Calculated properties

r2SCAN+U (U by linear response) run on RbCuCoF6 (C2/c), element: Co finished: r2SCAN+U band gap (own U, no V) = 3.26 eV